A-lanthanum sesquioxide, V_O–Zr_La center, charge +2, spin 1/2, on the O site with 4 La at a mean 2.39 Å, about C3v symmetry, nucleus: La with 7 O at 2.35 to 2.79 Å, 3.72 Å from the atom with the most spin / DFT-HSE06 (remark: hardly checked against measurements for such a metal; the orbital term is left out, and may be large; the isotropic part lacks core polarization) / smallest-magnitude principal value of the ¹³⁹La hyperfine tensor 33.5 MHz / intermediate-magnitude principal value of the HFC tensor A(¹³⁹La) 33.5 MHz / ¹³⁹La A-tensor principal component (largest in magnitude) 43.8 MHz